HSE06 hybrid DFT gives InGe<sub>2</sub>Te<sub>3</sub> (Immm) ((001) biaxial strain, ε<sub>∥</sub> = +3%, ε<sub>⊥</sub> = 0) a calculated energy band gap of 0.00 eV. HSE06 hybrid DFT predicts that BaHfSb<sub>2</sub>O<sub>8</sub> (C2/m) ((001) in-plane biaxial strain of +1.5%) has a lattice constant a of 9.011 Å, a unit cell dimension b of 6.014 Å, a c-axis length of 7.928 Å, a density ρ of 5.314 g/cc, a ⟨d<sub>NN</sub>⟩ of 1.953 Å and a minimum first-shell distance around Hf of 2.021 Å. HSE06+D3 gives iodotrifluoromethane (Cmc2<sub>1</sub>) ((010) in-plane biaxial strain of -1.5%) a lattice constant a of 7.968 Å, a unit cell dimension b of 10.84 Å, a c-axis length of 4.847 Å, a density ρ of 3.109 g/cc, a ⟨d<sub>NN</sub>⟩ of 1.495 Å and a minimum first-shell distance around C of 1.334 Å. r2SCAN+D3(BJ) predicts that Ga5Al3Se5S3 (P3m1) (at 3 GPa) has a direction-averaged hole mass m<sub>h</sub> (harmonic mean) of 0.450 m_e.